HSE06 run on CsCeS2F (P2_1/m) finished: calculated minimum direct band gap = 2.59 eV, calculated SOC-corrected band gap = 2.32 eV
HSE06 run on SrAg2S2 (I4_1/amd) finished: calculated minimum direct band gap = 3.03 eV, calculated SOC-corrected band gap = 2.99 eV
HSE06 run on RbZnRhF6 (Imma) finished: calculated minimum direct band gap = 3.66 eV, calculated SOC-corrected band gap = 3.60 eV
HSE06 run on RbAgSeO4 (P6_3) finished: calculated minimum direct band gap = 4.14 eV, calculated SOC-corrected band gap = 3.78 eV
HSE06 run on CdGa2Br2Cl6 (P-3) finished: calculated minimum direct band gap = 3.52 eV, calculated SOC-corrected band gap = 3.22 eV
HSE06 run on LiTlPaTe3 (P2_1/m) finished: calculated minimum direct band gap = 2.13 eV
r2SCAN+rVV10 run on cubic perovskite KCaCl3 finished: calculated minimum direct band gap = 5.74 eV
HSE06 run on LiAuF6 (R-3) finished: calculated minimum direct band gap = 4.30 eV, calculated SOC-corrected band gap = 4.29 eV, calculated lowest direct bandgap including spin-orbit interaction = 4.30 eV
HSE06 run on Li3AgU2Te6 (C2/m) finished: calculated minimum direct band gap = 1.35 eV
HSE06 run on Na2CuF4 (P21/c) finished: calculated minimum direct band gap = 4.96 eV
r2SCAN+U+rVV10 run on AgCo2F12 (P-1) finished: calculated minimum direct band gap = 0.93 eV
HSE06 run on Cs3Zr2P5S18 (Cc) finished: calculated minimum direct band gap = 2.93 eV, calculated SOC-corrected band gap = 2.91 eV
r2SCAN+rVV10 run on CuScSnTe3 (P2_1/m) finished: calculated minimum direct band gap = 0.88 eV, calculated SOC-corrected band gap = 0.48 eV
HSE06 run on Li2WSi2O7 (P-1) finished: calculated minimum direct band gap = 2.00 eV
HSE06 run on Rb3Ca2F7 (I4/mmm) finished: calculated minimum direct band gap = 8.29 eV, calculated SOC-corrected band gap = 8.20 eV
HSE06 run on LiSr3TaO6 (R-3c) finished: calculated minimum direct band gap = 5.40 eV, calculated SOC-corrected band gap = 5.39 eV, calculated lowest direct bandgap including spin-orbit interaction = 5.39 eV
r2SCAN run on CdSO3 (R-3) finished: calculated minimum direct band gap = 3.85 eV
HSE06 run on La3YS6 (R-3) finished: calculated minimum direct band gap = 3.72 eV, calculated SOC-corrected band gap = 3.69 eV
r2SCAN run on Na5PaO5 (C2/m) finished: calculated minimum direct band gap = 2.99 eV, calculated SOC-corrected band gap = 2.68 eV
r2SCAN+rVV10 run on Ga2ThBr6 (Pnnm) finished: calculated minimum direct band gap = 2.90 eV, calculated SOC-corrected band gap = 2.80 eV
HSE06 run on K2UPuN4 (P2/m) finished: calculated minimum direct band gap = 1.92 eV
HSE06 run on Ba2CaS2I2 (I4/mmm) finished: calculated minimum direct band gap = 3.84 eV, calculated SOC-corrected band gap = 3.75 eV, calculated lowest direct bandgap including spin-orbit interaction = 3.79 eV
HSE06 run on Fr3Na2F5 (I4/mmm) finished: calculated minimum direct band gap = 6.80 eV, calculated SOC-corrected band gap = 6.26 eV, calculated lowest direct bandgap including spin-orbit interaction = 6.47 eV
HSE06 run on BaAg2Te2 (Pnma) finished: calculated minimum direct band gap = 1.47 eV, calculated SOC-corrected band gap = 1.31 eV, calculated lowest direct bandgap including spin-orbit interaction = 1.31 eV